The reaction Ti(OiPr)4 → Ti(OiPr)3* + OiPr* (dissociative adsorption) on bare m-ZrO2(-111) (in-plane supercell area of 1.33 nm²) was studied in RPBE//r2SCAN+rVV10 (remark: not checked against measurements), where its energy of adsorption of the unreacted species (exothermic taken as negative) equals -0.23 eV, its ΔE_rxn (separated reactants → product) equals -0.04 eV and its E_product − E_separated reactants at the lowest-energy site found equals -0.02 eV.
Mg-Ti co-doped wurtzite GaN with 8.33% Mg and 8.33% Ti on the cation sites ((0001) film under 0% biaxial strain, one quasirandom Ga40Mg4Ti4N48 supercell, lowest of the unconstrained polarization-reversal paths found, 48 f.u. reversed) was studied in r2SCAN (remark: not checked against measurements), where its polarisation switching barrier equals 98.2 meV per formula unit.
Within r2SCAN+rVV10, an S vacancy decorated with 2 F atoms in the interfacial region of amorphous HfO2 on monolayer WS2 (at a depth of 1.5 Å in single-layer WS2 from interface 1) (remark: one site in one model; shallow levels aren't counted; includes a wider rearrangement of the stack) is found to have a thermodynamically stable charge state for a Fermi energy at the VBM of single-layer WS2 of 0.00 e and a most stable charge state for EF at the CBM of single-layer WS2 of -2 e.
Within r2SCAN + one-dimensional multiphonon theory with HSE06 coupling, a nitrogen self-interstitial next to gallium-site scandium (N_i–Sc_Ga) in hexagonal gallium nitride (M_tot = 2 μ_B at q = +1, M_tot = 1 μ_B at q = 0) (remark: from an extrapolated curve; such values missed their lab check badly, and real capture can be far faster) is found to have a hole-capture cross section of the 0 charge state at 300 K, direct multiphonon process of 1.4e-14 cm².
Within LDA, anatase TiO2 with 1 Er for Ti and 1 interstitial H in 16 formula units (lowest arrangement found, stress-free, space group Pm, the ideal anatase cell's axes a ≤ b) (remark: not checked against measurements; includes local shifts around the defects) is found to have an average polar displacement of Ti along a of 0.000 angstrom, a mean Ti polar displacement along the b axis of 0.003 angstrom, an average c-axis polar displacement of titanium atoms of 0.003 angstrom and a polarization P from ionic displacements and formal charges of 0.8 μC cm⁻².
Within PBEsol ΔSCF on r2SCAN+rVV10 geometries, an N atom (in C8H23N2Si; bonded to 2 C and Si) of reacted SiH2(NEt2)2 (turned into C8H23N2Si (with H from the slab, on Ru)) on Ru(0001), with a full layer of H in fcc hollows (coverage 0.63 per nm²) (remark: its lab check passed, but had no case like this; other products may be lower) is found to have a N 1s binding energy (referenced to the Fermi level, calibrated to one measured line) of 398.65 eV.
Within r2SCAN, the As vacancy at the Ga core of the Lomer dislocation in gallium arsenide in F-43m, #216 (Burgers vector 1/2⟨110⟩, line along ⟨110⟩, glide plane (001), core structure: 5/7 ring, one defect per 16.0 Å of line) (remark: not checked against measurements; the crystal between the cell's cores is strongly sheared) is found to have a Fermi level above the bulk VBM at which the defect in the bulk changes between charge states +1 and -1 of 0.57 eV and a Fermi level above the bulk VBM at which the defect in the bulk changes between charge states -1 and -3 of 0.81 eV.
Within ωB97X-D3(BJ), the gas-phase ligand exchange Cu(P(CH3)3)Cp + Al(CH3)3 → Cu(P(CH3)3)(CH3) + Al(CH3)2Cp is found to have a d(Cu–C) of the new bond in the first product of 1.94 angstrom, a Cu-C Mayer BO (bond formed, product 1) of 1.05, a Hirshfeld partial charge on the Cu atom of the first product of 0.18 e, a length of the newly formed Al–C bond in the second product of 2.26 angstrom, a second-product Mayer bond order for the newly created Al–C bond of 1.88 and a Hirshfeld charge at the Al center of the second product of 0.50 e.
Within transition-state theory on r2SCAN+rVV10, the reaction MoF6 → MoF5* + F* (dissociative adsorption) on uncovered Cu(111) surface (A = 0.88 nm² per surface cell) (remark: this method missed its lab check on barriers; a higher saddle may lie on the way; its electronic state is in doubt; the path was followed in a higher electronic state) is found to have a log10 of the surface reaction rate constant in s⁻¹, starting from the adsorbed state, at 100 °C of 0.2, a log10 of the surface reaction rate constant in s⁻¹, starting from the adsorbed state, at 200 °C of 2.7, a log10 of the surface reaction rate constant in s⁻¹, starting from the adsorbed state, at 300 °C of 4.4 and a log10 of the surface reaction rate constant in s⁻¹, starting from the adsorbed state, at 400 °C of 5.5.
Within r2SCAN, KTaO3 in Pm-3m (cubic perovskite structure, in shear on (001) along [110], other stresses relaxed) (remark: past the first instability in r2SCAN) is found to have a strain along the plane normal under 49% shear of 12.0 %.
The band of the antisymmetric deformation of CH3 bonded to three Mo (the higher in wavenumber of 2 such; one mode per cell) at the reacting site after the step AlMe2(OiPr) → AlMe(OiPr)* + Me* on Mo(110) (clean) (in-plane cell area of 1.1 nm²) was studied in r2SCAN+rVV10 (remark: such values missed their lab check in r2SCAN+rVV10; the product may have lower forms), where its harmonic vibrational frequency equals 1346 cm-1 and its harmonic frequency with H replaced by D equals 975 cm-1.
Within r2SCAN, Ca on Ru's site in RuSi in Pm-3m is found to have a Ca Bader charge of 1.09 e, a Ca site moment, m(Ca) of 0 μ_B, a V_rel of 12.6 Å³, a d_min(Ca-Si) of 2.67 angstrom and a d_min(Ca-Ru) of 2.94 angstrom.
Within r2SCAN, aluminum-site technetium (TcAl) in sapphire (alumina) (M_tot = 1 μ_B at q = -1, M_tot = 0 μ_B at q = -2) is found to have a mass-weighted displacement ΔQ between charge states -1 and -2 of 1.58 amu^½ Å and a peak atomic displacement for the -1/-2 charge-state pair of 0.10 angstrom.
Sc on Si's site next to a vacancy of C in 4H-SiC in P63mc (4H polytype, charge 0, spin 1/2, on the hexagonal site of C and the quasi-cubic site of Si, about Cs symmetry, nucleus: Si with 3 C at 1.86 to 1.88 Å, with the most spin) was studied in HSE06 (remark: the isotropic part lacks core polarization), where its A_iso(²⁹Si) equals -217 MHz and its ²⁹Si anisotropic hyperfine parameter b (with A∥ = a + 2b) equals -42.4 MHz.
C2H4* dissociating to CH2CH* + H* on Al/Cu-terminated η2-CuAl(001) (b < c < a) was studied in harmonic transition-state theory on r2SCAN+rVV10//rev-vdW-DF2 (remark: the same calculation in rev-vdW-DF2 missed its lab check on barriers), where its log10 of the forward rate constant in s⁻¹ at 200 °C equals -0.4, its log10 of the forward rate constant in s⁻¹ at 300 °C equals 2.0, its log10 of the forward rate constant in s⁻¹ at 400 °C equals 3.7, its log10(k_rev/s⁻¹) at 300 °C, per site at unit coverages equals 9.8 and its reactive sticking coefficient at 300 °C (log10) equals -3.0.
substitutional Mo on Si sites at the (114)[1-10] symmetric tilt grain boundary of C11b-WSi2 (1 solute atom per 0.82 nm²) was studied in RPBE (remark: not checked against measurements; the fracture surfaces are metastable), where its Rice-Wang change in cleavage work per impurity atom (negative when embrittling), impurity at its minimum-energy site on either cleaved surface equals 0.25 eV.
An O atom (bonded to 2 Ga and 2 Zn; 3.72 Å from the defect) at interstitial H (charge +1; as a hydroxyl; nearest metals Ga at 2.4 Å, Zn at 2.4 Å, Ga at 3.0 Å, Zn at 3.1 Å and Zn at 3.5 Å) in amorphous ternary oxide containing gallium and zinc in a mole ratio of 1 to 1 was studied in r2SCAN (remark: such values missed their lab check; a learned potential made the glass; the sign means little, as η is near 1), where its ¹⁷O QCC (C_Q) equals -3.34 MHz and its EFG asymmetry parameter η equals 0.90.
Within HSE06 on r2SCAN geometries, an O atom (bonded to 1 In and 2 Ga; 2.96 Å from the defect) at interstitial H (charge +1; as a hydroxyl; nearest metals Ga at 2.2 Å, Zn at 2.4 Å, Ga at 2.7 Å, In at 2.8 Å and In at 2.9 Å) in amorphous In-Ga-Zn-O (In:Ga:Zn = 1:4:1) (remark: such values missed their lab check; a learned potential made the glass) is found to have a ¹⁷O QCC (C_Q) of 5.18 MHz.
An O atom (bonded to 2 In and 2 Zn; 3.54 Å from the defect) at an O vacancy (charge 0; the missing O was bonded to 3 In; nearest metals In at 1.9 Å, In at 1.9 Å, In at 2.3 Å, Zn at 3.5 Å and Zn at 3.5 Å) in amorphous In-Ga-Zn-O (In:Ga:Zn = 3:1:2) was studied in LAK on r2SCAN geometries (remark: such values missed their lab check; a learned potential made the glass), where its ¹⁷O QCC (C_Q) equals 3.82 MHz.
An ordered monolayer of the carboxylic acid C19H38O2 (R-COOH → RCOO* + H*, R = octadecyl, H* on a surface anion) on bare RuO2(110) (5.1 molecules per nm², 2 per cell) was studied in optB88-vdW on rev-vdW-DF2 geometries (remark: not checked against measurements; r2SCAN+rVV10's magnetism here may be an artefact; noisy by about 0.05 eV), where its WF of the uncoated surface equals 5.75 eV.
Li on Al's site in wurtzite AlN in P63mc (charge -1, spin 1/2, about C3v symmetry, nucleus: Li with 4 N at 1.95 to 2.37 Å, part of the defect, 2.37 Å from the atom with the most spin) was studied in r2SCAN on HSE06 geometries, where its isotropic HFCC of ⁷Li equals -5.53 MHz, its axial component b of the ⁷Li hyperfine tensor (A∥ = A_iso + 2b) equals 2.18 MHz, its nuclear quadrupole coupling constant of lithium-7 equals -0.40 MHz and its spin-up minus spin-down electron count in the atom's Voronoi cell equals 0.016 electrons.
C on Si's site next to interstitial H in α-quartz SiO2 in P3221 (net spin 0 μB at charge +1 and 1 μB at charge 0, in a metastable form at charge +1) was studied in HSE06 (remark: it has rearranged away from the named sites; one charge is never the lowest (negative U); one vibration describes it poorly; such values missed their lab check), where its electron–phonon coupling strength (Huang–Rhys factor) in charge state +1, from the geometry of charge state 0 equals 37, its effective vibrational quantum ħΩ at charge +1 along the generalized coordinate Q between charge states +1 and 0 equals 70 meV, its electron–phonon coupling strength (Huang–Rhys factor) in charge state 0, from the geometry of charge state +1 equals 26, its effective vibrational quantum ħΩ at charge 0 along the generalized coordinate Q between charge states +1 and 0 equals 74 meV, its 0 K emission peak width (FWHM) for capture of a CBM electron by the +1 charge state equals 0.56 eV and its emission bandwidth at 0 K for hole capture by a center of charge 0 equals 0.86 eV.
Within r2SCAN with HSE06 band edges, interstitial Mn in HfZrO4 in P-1 (an ordered alloy, in the growth that favours it most, with chemical potentials relative to the elements of 0 eV for Mn) (remark: a lower state may be missing; not checked against measurements) is found to have an energy of formation for net charge +3 with the electron chemical potential at the VBM of -6.93 eV, an energy of formation for net charge +2 with the electron chemical potential at the VBM of -4.71 eV, an energy of formation for net charge +1 with the electron chemical potential at the VBM of -0.79 eV, an energy of formation for net charge 0 with the electron chemical potential at the VBM of 3.66 eV, an energy of formation for net charge -1 with the electron chemical potential at the VBM of 8.29 eV and an energy of formation for net charge -2 with the electron chemical potential at the VBM of 13.39 eV.
CH2CCH* → CH2C* + CH* on Al-terminated Ni2Al3(10-11) was studied in harmonic transition-state theory on r2SCAN+rVV10//rev-vdW-DF2 (remark: the same calculation in rev-vdW-DF2 missed its lab check on barriers; a much lower path may exist), where its log10 of the forward rate constant in s⁻¹ at 200 °C equals -7.9, its log10 of the forward rate constant in s⁻¹ at 300 °C equals -4.2, its log10 of the forward rate constant in s⁻¹ at 400 °C equals -1.6 and its log10(k_rev/s⁻¹) at 300 °C, per site at unit coverages equals -13.3.
The removal of one surface atom as AlI3(g) on I-covered Al(100) at a coverage of 9.4 I atoms/nm², starting from the clean surface (surface area of 1.27 nm² per cell) was studied in RPBE//r2SCAN+rVV10 (remark: not checked against measurements; a rebuilt layer, which a real surface needn't reach; an upper bound), where its ΔE_rem (minimum over sites found, any ligands supplied by the surface) equals 0.19 eV.
Within DD-PBE0 on HSE06 geometries, gallium-site germanium next to gallium-site calcium (GeGa–CaGa) in monoclinic gallium oxide (+1 charge state, spin-1/2, at Ga sites with 4 and 6 O neighbors at average distances of 1.84 and 2.00 Å respectively, near-C1 symmetry) is found to have a sum of Ca atomic spin populations of 0.00 electrons, a sum of Ga atomic spin populations of -0.01 electrons, a sum of Ge atomic spin populations of 0.00 electrons and a sum of O atomic spin populations of 1.02 electrons.
MoPt2-type WPt2 was studied in PBEsol + Boltzmann transport (remark: the same calculation in r2SCAN missed its lab check), where its electron mean free path λ along a at 295 K, from the ρλ product and the phonon-limited resistivity equals 6.50 nm, its electron mean free path λ along b at 295 K, from the ρλ product and the phonon-limited resistivity equals 6.58 nm, its λc at 295 K, electron mean free path from (ρλ)_c/ρph,c equals 5.96 nm, its electron mean free path along [100], weighted by contribution to the current, at 295 K equals 8.35 nm, its electron mean free path along [010], weighted by contribution to the current, at 295 K equals 6.91 nm and its current-weighted electron mean free path along the c axis at 295 K equals 6.65 nm.
The 12 In atoms in amorphous In-Zn oxide (In:Zn = 1:5) (defect-free, quenched sample 4) was studied in r2SCAN with semicore states (remark: such values missed their lab check, which had only other elements; a learned potential made the glass), where its site-averaged absolute value of C_Q for ¹¹⁵In (all In sites) equals 187 MHz and its mean abs(C_Q) of ¹¹⁵In (10 sites, In–O CN = 5) equals 202 MHz.
Within r2SCAN, the nearest metal to an H on metal at an O vacancy holding two H (charge 0) in InGaZnO4 in a low-density amorphous state at 5.24 g/cm³ (remark: such values missed their lab check; a learned potential made the glass; some sites include a lasting rearrangement of the glass) is found to have a ⁷¹Ga nuclear quadrupole coupling constant C_Q (mean absolute value, 9 sites with Ga in that position) of 17.0 MHz, a minimum magnitude of C_Q(⁷¹Ga) over 9 such Ga sites of 12.2 MHz, a largest absolute ⁷¹Ga NQCC (C_Q) across 9 sites where that atom is Ga of 26.5 MHz and a 1σ dispersion of the absolute quadrupole coupling constant C_Q of gallium-71 over 9 sites occupied by gallium of 5.2 MHz.
Within PBE0-D3(BJ)//ωB97X-D3(BJ), the gas-phase ion-pair formation e⁻ + S(NEtMe)2 → S(NEtMe)⁻ + NEtMe⁺ (rearranged) + e⁻ (remark: not checked against measurements) is found to have a reaction threshold energy from thermochemistry at 0 K of 6.11 eV.
Within HSE06, hafnium-site lutetium (LuHf) in baddeleyite-type hafnium oxide (charge +1, spin 1, about C1 symmetry, nucleus: Hf with 7 O at 2.04 to 2.23 Å, 2.14 Å from the atom with the most spin) (remark: a lower, rearranged state exists) is found to have a spin-up minus spin-down electron count in the atom's Voronoi cell of -0.014 electrons, a s-projected spin magnetization within the atom's PAW sphere of -0.001 electrons, a p-orbital spin population in the atom's PAW sphere of -0.001 electrons and a Nd↑ − Nd↓ in the atom's PAW sphere of -0.015 electrons.
Within transition-state theory on ωB97M-V//r2SCAN+rVV10, the etch step *Zn + *SH + HCl(g) → *Zn-Cl + H2S(g) (HCl turning SH into H2S) on zinc-blende ZnS(110) with one H2S per top Zn, two thirds intact and one third split into SH and H (surface area of 1.22 nm² per cell) (remark: not checked against measurements; the reference surface relaxed to a lower form) is found to have a log10 of the reaction rate per free site (s⁻¹) from the gas at 1 Torr and 25 °C of -0.7, a log10 of the reaction rate per free site (s⁻¹) from the gas at 1 Torr and 250 °C of 0.5, a log10 of the reaction rate per free site (s⁻¹) from the gas at 1 Torr and 600 °C of 1.2, a log10 of the surface reaction rate constant in s⁻¹ at 25 °C, from the adsorbed state of 3.6, a log10 of the surface reaction rate constant in s⁻¹ at 250 °C, from the adsorbed state of 7.1 and a log10 of the surface reaction rate constant in s⁻¹ at 600 °C, from the adsorbed state of 8.9.